Simulation summary

monoclinic hafnium oxide (P21/c, #14), Ca at the Hf position complexed with an O-site vacancy (CaHf–VO), charge -1, spin 1/2, on the O site with 3 Hf at a mean 2.08 Å, about C1 symmetry, nucleus: Ca with 6 O at 2.18 to 2.35 Å, part of the defect, 4.01 Å from the atom with the most spin by r2SCAN on HSE06 geometries → ⁴³Ca nuclear quadrupole coupling constant -4.88 MHz, spin-up minus spin-down electron count in the atom's Voronoi cell 0.121 electrons